DFT results

formula, symmetry, system, functional, remark, result, observed
Cu-doped Rh(111) with 0.25 ML Cu substituted in the surface layer, -, -, PBEsol, the added element's arrangement is assumed, work function 5.19 eV, -
tungsten disilicide, -, "(3 2 1̄) facet, C11b structure, unreconstructed, vicinal to (110), third lowest-energy edge termination in PBEsol at midway chemical potentials, whose least coordinated atom is W with 5 neighbours, with 1 fewer Si atom per period than the crystal and its terraces would have", r²SCAN+rVV10 on rescaled PBEsol geometries, not checked against measurements, work function 4.03 eV, -
orthorhombic platinum silicide(110), #62, "outer planes as cut: Si/Pt/Pt/Si at depths of 0.0/0.5/0.6/1.1 Å, axes: 5.7 × 3.6 × 6.0 Å", optB88-vdW//rev-vdW-DF2, not checked against measurements, work function 5.08 eV, PtSi (Pnma): work function 5.4 eV (approximate mid-value of reported values)
cubic iron, #229, "cleavage fracture on a (110) plane decorated with Sb_Fe substitutional defects, Sb coverage 4.55 atoms nm⁻² or 1 per 4 primitive 1×1 cells, no net cell charge, cleavage through a 1.97 Å interlayer gap, Sb on the relaxed free surface after separation", PBEsol, -, work function (of the face with Sb) 4.41 eV, -
orthorhombic Rh₂Si(101), #62, "outer planes as cut: Si/Rh/Rh/Rh at depths of 0.0/0.2/0.5/0.7 Å, number 2 by rising energy of 2 such terminations, which differ deeper down, axes: 5.5 × 3.9 × 7.4 Å", RPBE//rev-vdW-DF2, not checked against measurements, work function 4.68 eV, -
tetragonal tantalum trialuminide(211), #139, "outer planes as cut: Ta/Al/Al/Al at depths of 0.0/0.4/0.8/1.3 Å, axes: 3.8 × 3.8 × 8.6 Å", rev-vdW-DF2, not checked against measurements, work function 3.98 eV, "Al3Ta (phase not stated): work function 3 eV (1500 K, approximate)"
hexagonal pentatitanium trisilicide(0001), #193, outer planes as cut: Ti2/Ti3Si3/Ti2/Ti3Si3 at depths of 0.0/1.3/2.6/3.8 Å, optB88-vdW//rev-vdW-DF2, not checked against measurements, work function 3.26 eV, Ti5Si3 (P63/mcm): work function 3.71 eV
cubic titanium nitride, #225, "(111) facet (N termination), non-reconstructed", RPBE on rescaled PBEsol geometries, not checked against measurements, work function 6.82 eV, -
hexagonal palladium silicide(101̄1), #189, outer planes as cut: Pd/Pd/Si/PdSi at depths of 0.0/0.5/0.7/1.2 Å, RPBE//rev-vdW-DF2, not checked against measurements, work function 4.44 eV, Pd2Si (P-62m): work function 5.1 eV
tetragonal molybdenum disilicide(102), #139, "outer planes as cut: Mo/Si/Si/Mo at depths of 0.0/0.4/0.8/1.2 Å, axes: 3.2 × 3.2 × 7.9 Å", RPBE//rev-vdW-DF2, not checked against measurements, work function 3.86 eV, MoSi2 (I4/mmm): work function 4.73 eV
tetragonal diplatinum silicide(100), #139, axes: 4.0 × 4.0 × 6.0 Å, rev-vdW-DF2, not checked against measurements, work function 5.41 eV, Pt2Si (I4/mmm): work function 5.6 eV (approximate mid-value of reported values)
cubic copper(430), #225, "non-reconstructed, misoriented from the (110) plane", LDA on rescaled PBEsol geometries, not checked against measurements, work function 4.73 eV, Cu (Fm-3m): work function 4.48 eV (clean surface)